{"formula": "orthorhombic FO₇Ta₃", "sg": "Pmmn", "xc": "r²SCAN+rVV10", "energy relative to the most stable decomposition products [meV atom⁻¹]": -18}